Simulation summary

Within HSE06 on r2SCAN+rVV10 geometries, a freestanding GeO2 thin film with (001) surfaces and 3 cation layers derived from the orthorhombic α-PbO2-type structure (Pbcn) (clean slab, indexed to a 4.3 × 5.3 × 4.8 Å bulk cell) (remark: not checked against measurements; it may have no barrier to the lower form; only metastable; the k-mesh can miss a band edge) is found to have a VBM depth below the mean vacuum level of the two faces of 8.69 eV, an electron affinity χ (two-surface average) of 4.83 eV and a theoretical band-gap energy (counting any surface states) of 3.86 eV. the reaction Mo(cyclo[CCHCHCHCH])* → Mo* + cyclo[CCHCHCHCH]* on Mo(111) was studied in optB88-vdW//rev-vdW-DF2 (remark: the same calculation in rev-vdW-DF2 missed its lab check; the saddle has no imaginary mode on a rigid slab), where its activation energy from the adsorbed reactant equals 0.75 eV. An O atom (of a hydroxyl; neighbours Ga at 1.91 Å (which has 4 O), In at 2.21 Å (6 O); H at 0.974 Å; 0.97 Å from the defect) at interstitial H (charge -1; as a hydroxyl; nearest metals Ga at 2.5 Å, Ga at 2.7 Å, In at 2.7 Å, Zn at 2.7 Å and Ga at 2.8 Å) in amorphous InGaZnO4 was studied in DFT (r2SCAN) (remark: such values missed their lab check; a learned potential made the glass; it may ionize in a larger cell; metals trap two of the electrons, and in HSE06 such forms are almost never as stable as charge +1; includes a lasting rearrangement of the glass; the sign means little, as η is near 1), where its ¹⁷O quadrupole coupling constant (C_Q) equals -6.06 MHz and its asymmetry parameter of the nuclear quadrupole interaction equals 0.94. Within RPA@PBEsol//r2SCAN+rVV10, RuCp2 adsorbed on bare monoclinic HfO2(-111) (coverage 0.76 per nm², intact) (remark: not checked against measurements) is found to have an adsorption energy (negative if bound) of -0.73 eV. Within rev-vdW-DF2, SiI3N(C(CH3)(NCH(CH3)2))(CH(CH3)2) adsorbed on a NiSi2(111) slab terminated by Si atoms (remark: this method missed its lab check; a lower, chelated state may have been missed) is found to have an adsorption energy E_ads (negative = bound) of -0.31 eV and a ΔE_form against gas-phase CH4, NH3, SiH4, HI and H2 of 3.77 eV. An ordered monolayer of the thiol C8H18S (R-SH → RS* + ½ H2, R = octyl) on (110) face of bare tantalum (surface density 3.72 molecules per nm², 2 in each cell) was studied in rev-vdW-DF2 (remark: not checked against measurements), where its SAM formation energy per molecule vs the unfunctionalized surface and gas-phase precursor (negative if exothermic) equals -3.40 eV, its monolayer formation energy per unit area from the uncoated surface and the gas (negative if favourable) equals -12.7 eV/nm² and its work function of the bare surface equals 4.99 eV. solid Hf(C14H20NSi2)(NMe2) (C14H20NSi2 has SMILES C[Si](C)([N-][Si](C)(C)[c-]1cccc1)[c-]1cccc1) (molecular crystal, SG P21/c, 4 f.u./primitive cell, hypothetical packing modeled on the Zr analog) was studied in rev-vdW-DF2 (remark: this method missed its lab check on differences between like compounds; this functional's sublimation energies depend on the pseudopotentials), where its electronic sublimation energy (no vibrational corrections) equals 120.3 kJ mol⁻¹, its approximate solid-to-gas enthalpy change at 298 K (static energy change − 2RT) equals 115.3 kJ mol⁻¹, its crystal dissociation energy into unrelaxed monomers equals 123.3 kJ mol⁻¹ and its molecular relaxation energy (gas-phase minimum minus isolated molecule at its crystal geometry) equals -3.0 kJ mol⁻¹. Within hybrid DFT (HSE06), CdPdCa (No. 62) (r2SCAN cell and atomic positions, with c > a > b) is found to have a Fermi velocity averaged over the Fermi surface of 8.40 ×10⁵ m/s. Within rev-vdW-DF2, the band of the O-H stretch of weakly hydrogen-bonded OH bonded to Si (one mode per cell) at the reacting site after the step O-H* + SiMe2(NMe2)2 → O-SiMe(NMe2)2* + CH4 on α-cristobalite SiO2(101) with 4.9 single silanols per nm² (1.6 nm² cell) (remark: such values missed their lab check in r2SCAN+rVV10; the product may have lower forms) is found to have a harmonic vibrational wavenumber ν̃ of 3581 cm^-1. The etch step (*Si)2SiF2 + F(g) → (*Si)SiF3 + *Si• (F• breaking the Si-Si back bond; once the site has reacted with 1 HF) on Si(100) 2×1 with both atoms of every dimer bearing one H (periodic surface cell, 1.18 nm² in area) was studied in rev-vdW-DF2//r2SCAN+rVV10 (remark: not checked against measurements; the path was followed in a higher electronic state), where its reaction energy from the separated reactants to the product equals -4.10 eV. wurtzite Al0.75Sc0.25N doped with Zn on 18.8% of cation sites and charge-compensated by vacancies on 6.25% of the N sites (zero external stress, random alloy modelled by one Al27Sc12Zn9N45 SQS) was studied in DFT (PBEsol) (remark: the same calculation in r2SCAN+rVV10 missed its lab check), where its thickness-mode electromechanical coupling coefficient kt² equals 19.7 %. Within rev-vdW-DF2//r2SCAN+rVV10, the reaction O-H* + ZnEt2 → O-ZnEt* + C2H6 (first ligand exchange) on hydroxylated alpha-Al2O3 (0001) surface with 15.3 bridging OH groups per square nanometre (slab model with a 1.37 nm² lateral cell) (remark: not checked against measurements) is found to have a pre-reaction adsorption energy, negative when bound of -0.64 eV, a reaction energy after desorption of the gaseous product, relative to the separated reactants of -1.43 eV, a reaction energy excluding product desorption (separated reactants to adsorbed products) of -1.69 eV and a desorption energy of the gas-phase product of 0.26 eV. Within CCSD(T)//ωB97X-D3(BJ), the gas-phase dissociative ionization e⁻ + WO(OMe)2 → W(OMe)2⁺ + O + 2 e⁻ (remark: not checked against measurements; a large triples correction) is found to have a thermodynamic threshold (T = 0 K) of 13.99 eV. the gas-phase dissociative ionization e⁻ + hmds → (CH3)2SiNSi(CH3)3 + CH3⁺ + 2 e⁻ (parent molecule: bis(trimethylsilyl)aminyl radical) was studied in r2SCAN-D4//ωB97X-D3(BJ) (remark: not checked against measurements), where its thermodynamic threshold (T = 0 K) equals 11.73 eV. gas-phase negative ion formation via e⁻ + Si(SiCl3)Cl2 → Si(SiCl3)Cl + Cl⁻ was studied in PBE0-D3(BJ)//ωB97X-D3(BJ) (remark: not checked against measurements), where its thermodynamic threshold (T = 0 K) equals 0.09 eV. the reaction Ta(HBr)NBr4* → TaNBr4* + HBr* on N-terminated ε-TaN(10-11) was studied in rev-vdW-DF2 (remark: this method missed its lab check; the barrier may be too low, as DFT didn't follow the whole path), where its activation energy from the adsorbed reactant equals 0.07 eV. An antimony substitutional on cadmium in hexagonal cadmium selenide (best-case growth conditions for incorporation, μ_Sb = 0 eV and μ_Cd = -0.97 eV with the elemental standard states as zero) was studied in r2SCAN+rVV10 with HSE06 band edges (remark: not checked against measurements), where its formation energy E_f of the defect with charge +2 for a Fermi level at the top of the valence band equals -0.17 eV, its formation energy E_f of the defect with charge +1 for a Fermi level at the top of the valence band equals 0.01 eV and its formation energy ΔEf with the Fermi level at the center of the bandgap equals 0.80 eV. (1-ethyl-1,4-cyclohexadiene)(ethylbenzene)ruthenium adsorbed on a full inhibitor layer of bis(dimethylamino)dimethylsilane (bound by SiMe2(NMe2)2 → SiC6H17N2* + ½ H2; 1.9 per nm²) on bare ruthenium(0001) (1.57 nm² of surface per supercell) was studied in transition-state theory on optB88-vdW//r2SCAN+rVV10 (remark: not checked against measurements; with estimated vibrations), where its Arrhenius desorption activation energy of the intact molecule at 250 °C equals 0.87 eV, its log10 of the molecular desorption rate constant in s⁻¹ at 150 °C equals 8.8, its log10 of the molecular desorption rate constant in s⁻¹ at 250 °C equals 10.8 and its log10 of the molecular desorption rate constant in s⁻¹ at 350 °C equals 12.1. the first intermediate in the aqueous cleavage of the Si-Ge bond of SiH(GeH3)2-GeH3 (a cluster model of SiGe) by F⁻ (3 further explicit waters, etchant at 1 mol/L, associative path; at this point: adduct) was studied in B3LYP-D4/C-PCM, where its Si-Ge bond distance (bond to the leaving group) equals 2.394 Å, its new Si–F bond length equals 1.931 Å and its new bond–leaving group bond angle equals 90 °. Al–O bond cleavage in Al(OH)F(H2O)-OAl(OH)2(H2O) (a cluster model of Al2O3) by HF2⁻ in aqueous solution (3 additional explicit water molecules, 1 M etchant, pathway in which the metal first binds the incoming group) was studied in LC-ωPBE-D3(BJ)/SMD//B3LYP-D4 (remark: this method missed its lab check; includes the metal's uptake of water; the metal may hold too few waters; forms with a further bridge, which can be much lower, were left out), where its relative free energy of the product complex (PC) at 25 °C, with the sum of the isolated reactants set to zero equals -44.2 kJ mol⁻¹. Within LAK on r2SCAN geometries, an O atom (neighbours Ga at 1.81 Å (which has 3 O), Ga at 1.86 Å (4 O), Zn at 2.18 Å (5 O); 3.13 Å from the defect) at an O vacancy holding one H (charge 0; as H on metal; the missing O was bonded to 2 Ga and 1 Zn; nearest metals Zn at 1.6 Å, Ga at 1.8 Å, Zn at 3.0 Å, Ga at 3.0 Å and Zn at 3.4 Å) in amorphous Ga-Zn mixed oxide with a molar Ga-to-Zn ratio of 1:2 (remark: a learned potential made the glass; this form is never the stable one in HSE06) is found to have a l = 0 component of the spin population in the atom's PAW augmentation sphere of 0.003 electrons and a p contribution to the atom's net spin in its projector augmented-wave (PAW) sphere of 0.067 electrons. a rearranged form of bare β-Ga2O3(010), after replacing 10.2 O per nm² by S (periodic surface cell, 1.37 nm² in area) was studied in r2SCAN+rVV10 (remark: a rebuilt layer, which a real surface needn't reach), where its ΔV_vac relative to the unmodified surface, referenced to the bulk-like potential in the slab interior equals -0.35 eV. Within r2SCAN+rVV10, a freestanding single layer of puckered GeS missing two neighboring sulfur atoms from one plane (remark: such values missed their lab check) is found to have a trap level Et − Ev (2+/+) of -0.60 eV, a trap depth Ec − Et (2+/+) of 2.58 eV and a vacuum-aligned ε(+2/+1) of -5.94 eV. the aqueous conversion of [MoO2(C3H5O3)(OH)(H2O)] (distorted octahedral, singlet, ligand bound by 1 alcohol O and 1 carboxyl O, protonated at carboxyl O) to [MoO2(C3H5O3)(OH)] (trigonal bipyramidal, singlet, ligand bound by 1 alcohol O and 1 carboxyl O, protonated at carboxyl O) (balanced by liquid water; ligand, in any protonation state: L-lactate) was studied in ωB97M-V/SMD//B3LYP-D4 with no outer waters (remark: not checked against measurements), where its standard Gibbs free energy change at 25 °C equals -2.8 kJ mol⁻¹. Within harmonic transition-state theory on RPBE//rev-vdW-DF2, the bond scission of adsorbed SiFCH3 that gives CH3* and SiF* on Si-terminated MoSi2(112) with the tetragonal crystal structure (remark: the surface itself rearranges) is found to have a log10 of the backward rate constant in site⁻¹ s⁻¹ at 300 °C and unit coverages of 0.5. Within RPBE, P substituting for Sc at the Σ3 (112)[1-10] symmetric tilt grain boundary in L12 Al3Sc (solute coverage 0.61 atoms/nm²) (remark: not checked against measurements) is found to have an E_seg at the most stable site vs. the same site type in bulk Al3Sc (negative if bound) of -1.70 eV. the aqueous equilibrium [Ru(NH3)3(H2O)3]³⁺ + NH3 ⇌ [Ru(NH3)4(H2O)2]³⁺ + H2O was studied in r2SCAN-D4/SMD//B3LYP-D4 with no outer waters (remark: the same calculation in ωB97M-V/SMD missed its lab check; the method's mean absolute error on like measurements is 8.8 log units), where its common logarithm of the equilibrium binding constant at 25 °C equals 10.4. Off-center Ar on Ti's site in TiSi2 (Fddd) (with a the shortest axis and c the longest) was studied in DFT (r2SCAN) (remark: a host atom left its site as it relaxed), where its relaxation volume V_rel calculated with a supercell of 192 lattice sites equals 19.9 Å³, its shortest defect–Ti distance equals 2.59 Å, its off-centre displacement of the Ar defect atom from its site equals 0.94 Å and its Bader charge of the Ar defect atom equals -0.20 e. an Ga atom dissolved interstitially in amorphous Si2N2O (q = +2 e, Fermi level in mid-gap, arithmetic mean over the global-minimum sites of the cells) was studied in HSE06 on r2SCAN geometries (remark: not checked against measurements; a learned potential made the glass; the guest binds to a flaw of the glass in some cells; the glass settled further in some cells), where its solution energy with a gas-phase Ga atom as reference equals 0.66 eV. One triplet O2 molecule in amorphous SiO2 network averaging 1/6 OH group per Si atom (model stoichiometry Si36O75H6) (most stable site in a single supercell, center 3.07 Å from the nearest unperturbed host atom, shortest guest–host distance d(O–H) = 2.84 Å) was studied in r2SCAN+rVV10 (remark: not checked against measurements; the glass is a bond-switching model; the search can miss sites where the gas takes an electron or reacts), where its E_sol (vs. free gas, < 0 if bound) equals -0.32 eV and its ZPE term in the dissolution energy equals 0.02 eV. gaseous PbBr2 in the saturated vapor over solid PbBr2 (chain structure, space group Pnma, 4 formula units per primitive cell) was studied in rev-vdW-DF2 (remark: this method missed its lab check on differences between like compounds; melting and decomposition are ignored; the crystal's vibrations may need more k-points; this functional's sublimation energies depend on the pseudopotentials), where its amount fraction at the temperature at which the equilibrium vapour pressure is 1 Torr equals 0.99. The reaction Si(nBu)(OH)3 → C4H11O3Si* + H* (by O-H scission; Si(nBu)(OH)3 = butyltrihydroxysilane) on bare tungsten(110) (1.13 nm² of surface per supercell) was studied in RPBE//r2SCAN+rVV10 (remark: r2SCAN+rVV10 missed its lab check on barriers), where its transition-state energy relative to the separated reactants equals 0.32 eV.